Calculated properties

r2SCAN meta-GGA gives NaIn4I5 (sodium indium iodide) (R-3m) a cell volume per atom of 40.8 Å3/atom.

PET-OMat-S (machine-learned potential) gives Ni2AuCuIn2 (P-6m2) (remark: without LO-TO splitting) a top zone-centre optical mode of 209 cm⁻¹.

DFT (PBEsol) predicts that platinum monoboride (I4/mmm) (+5.4% shear strain between [110] and [001]) has a density of states N(E) averaged over approximately E_F ± 0.2 eV of 0.098 states/eV per atom, an E_strained − E_unstrained of 6.836 meV atom⁻¹ and a σ_shear of 2.983 GPa.

WC gives MgSnO3 (Cmcm) (remark: doubtful: it includes the strain energy of another functional's geometry) a formation energy of -2.03 eV per atom.